First-principles data

According to DD-PBE0 on HSE06 geometries, a substitutional Cd impurity at the Si site in zinc-blende Si0.5Ge0.5 (an ordered alloy, charge -1, spin 1/2, about Cs symmetry, nucleus: Cd with 4 Ge at 2.51 to 2.63 Å, part of the defect, 2.63 Å from the atom with the most spin) (remark: sensitive to the k-mesh; the isotropic part lacks core polarization) has a ¹¹¹Cd isotropic hyperfine coupling constant of 68.3 MHz and an axial hyperfine parameter b of ¹¹¹Cd (defined by A∥ = a + 2b) of -50.9 MHz.